Calculated properties

* PbHgSeTe (Cm): DFT-LDA (remark: doubtful: it includes the strain energy of another functional's geometry) enthalpy of formation -0.22 eV/atom
* Li$_{2}$CdI$_{4}$ (P$\bar{4}$2m): r2SCAN meta-GGA enthalpy of formation -1.24 eV/atom